Relaxed structures from a DFT study of Au on Si's site in SiC (P63mc)

They can include metastable forms and reference structures, such as a clean host or a free molecule. Learned potentials proposed many of the starting structures, and made any amorphous part.

A periodic cell (AuC48Si47, charge +1, net moment 4 μB), relaxed in HSE06 with forces of up to 0.15 eV/Å left:
96
Lattice="0 0 10.0772 9.2335 5.3309 0 0 10.6619 0" pbc="T T T"
Si 4.629 2.672 0
Si 0.003 5.33 0.002
Si 3.09 5.336 0.001
Si 6.162 5.335 0.003
Si 1.543 7.987 0
Si 4.613 8.002 0.001
Si 3.08 10.664 0.002
Si 6.152 10.668 0
Si 7.7 13.32 0.001
C 1.729 2.773 1.806
C 7.501 8.11 1.806
C 0.003 10.44 1.807
C 3.095 5.345 1.885
C 6.157 5.331 1.889
C 1.546 7.968 1.884
C 4.589 8.002 1.885
C 3.076 10.661 1.886
C 6.134 10.683 1.884
C 9.232 10.66 1.886
C 4.639 13.334 1.884
C 7.688 13.301 1.885
Si 4.621 4.444 2.518
Si 1.555 4.471 2.52
Si 0.001 7.104 2.517
Si 3.079 7.107 2.518
Si 6.122 7.109 2.521
Au 9.231 7.108 2.507
Si 1.56 9.741 2.52
Si 4.613 9.777 2.515
Si 7.676 9.807 2.519
Si 3.113 12.438 2.521
Si 6.157 12.44 2.518
Si 7.68 15.076 2.52
C 3.081 1.779 4.412
C 1.541 4.442 4.41
C 4.617 4.443 4.411
C 3.077 7.106 4.409
C 6.148 7.11 4.413
C 1.538 9.766 4.412
C 4.612 9.774 4.408
C 7.688 9.776 4.412
C 6.155 12.439 4.408
C 9.232 12.436 4.41
C 7.694 15.1 4.411
C 9.229 7.106 4.636
Si 4.618 2.665 5.035
Si 3.076 5.33 5.035
Si 6.154 5.329 5.037
Si 1.536 7.988 5.036
Si 4.605 7.998 5.036
Si 3.071 10.661 5.036
Si 6.145 10.664 5.034
Si 9.23 10.656 5.035
Si 7.69 13.32 5.036
Si 1.556 2.675 5.065
Si 7.667 8.009 5.065
Si 9.23 15.965 5.066
C 1.555 2.674 6.947
C 0 5.332 6.92
C 3.084 5.336 6.918
C 6.157 5.332 6.922
C 1.542 7.989 6.919
C 4.613 7.997 6.919
C 7.68 8.006 6.949
C 0.002 10.645 6.949
C 3.078 10.662 6.922
C 6.153 10.667 6.918
C 4.625 13.329 6.919
C 7.694 13.321 6.919
Si 3.092 3.562 7.558
Si 1.537 6.212 7.558
Si 4.615 6.222 7.562
Si 7.688 6.216 7.562
Si 3.069 8.883 7.558
Si 6.135 8.894 7.559
Si 9.229 8.886 7.56
Si 1.537 11.548 7.567
Si 7.688 11.544 7.561
Si 4.611 11.553 7.558
Si 6.157 14.214 7.559
Si 9.23 14.194 7.558
C 0 3.556 9.447
C 3.101 3.566 9.432
C 1.542 6.21 9.448
C 7.695 6.218 9.449
C 0.002 8.859 9.434
C 3.072 8.884 9.448
C 6.133 8.899 9.434
C 7.691 11.545 9.45
C 4.612 11.556 9.447
C 6.164 14.218 9.449
C 4.621 6.224 9.451
C 1.543 11.547 9.454
Si 1.559 2.676 10.041
Si 7.681 8.007 10.044
Si 0.005 10.645 10.043

A periodic cell (AuC48Si47, charge +1, net moment 4 μB), relaxed in DD-RSH-CAM with forces of up to 0.15 eV/Å left:
96
Lattice="0 0 10.0772 9.2335 5.3309 0 0 10.6619 0" pbc="T T T"
Si 4.629 2.672 0
Si 0.002 5.331 0.002
Si 3.09 5.336 0.001
Si 6.162 5.335 0.003
Si 1.543 7.987 0
Si 4.613 8.002 0.001
Si 3.08 10.664 0.001
Si 6.152 10.669 0
Si 7.7 13.32 0.001
C 1.738 2.778 1.802
C 7.492 8.115 1.803
C 0.003 10.429 1.803
C 3.095 5.346 1.885
C 6.158 5.332 1.889
C 1.547 7.967 1.884
C 4.588 8.003 1.886
C 3.075 10.661 1.886
C 6.134 10.684 1.884
C 9.232 10.66 1.886
C 4.64 13.334 1.884
C 7.688 13.3 1.885
Si 4.621 4.444 2.518
Si 1.555 4.472 2.52
Si 0.001 7.103 2.517
Si 3.079 7.107 2.518
Si 6.121 7.109 2.521
Au 9.23 7.108 2.508
Si 1.56 9.74 2.52
Si 4.612 9.777 2.515
Si 7.676 9.807 2.519
Si 3.114 12.438 2.521
Si 6.157 12.44 2.518
Si 7.68 15.075 2.52
C 3.081 1.779 4.412
C 1.541 4.442 4.41
C 4.617 4.443 4.411
C 3.077 7.105 4.409
C 6.149 7.11 4.413
C 1.538 9.767 4.412
C 4.612 9.774 4.408
C 7.688 9.776 4.412
C 6.155 12.439 4.408
C 9.232 12.436 4.41
C 7.695 15.1 4.411
C 9.229 7.106 4.648
Si 4.618 2.665 5.035
Si 3.076 5.33 5.035
Si 6.154 5.329 5.037
Si 1.536 7.988 5.035
Si 4.605 7.998 5.035
Si 3.07 10.662 5.036
Si 6.145 10.664 5.034
Si 9.23 10.656 5.034
Si 7.69 13.321 5.035
Si 1.557 2.675 5.065
Si 7.667 8.009 5.065
Si 9.231 15.964 5.066
C 1.556 2.674 6.948
C 0 5.332 6.92
C 3.084 5.336 6.918
C 6.157 5.332 6.922
C 1.542 7.989 6.919
C 4.613 7.997 6.919
C 7.679 8.006 6.949
C 3.079 10.662 6.922
C 6.153 10.667 6.917
C 4.625 13.33 6.918
C 7.694 13.321 6.919
C 0.002 10.644 6.95
Si 3.092 3.562 7.558
Si 1.538 6.212 7.558
Si 4.615 6.222 7.562
Si 7.688 6.216 7.563
Si 3.069 8.883 7.558
Si 6.134 8.895 7.559
Si 9.229 8.886 7.561
Si 1.537 11.548 7.567
Si 7.688 11.544 7.561
Si 4.611 11.553 7.558
Si 6.157 14.214 7.559
Si 9.23 14.194 7.558
C 0 3.556 9.448
C 3.102 3.566 9.432
C 1.542 6.21 9.448
C 7.695 6.218 9.45
C 0.002 8.858 9.433
C 3.072 8.884 9.448
C 6.132 8.9 9.434
C 7.691 11.545 9.45
C 4.612 11.556 9.448
C 6.165 14.218 9.449
C 4.621 6.224 9.451
C 1.543 11.547 9.455
Si 1.56 2.675 10.041
Si 7.68 8.007 10.043
Si 0.005 10.644 10.042
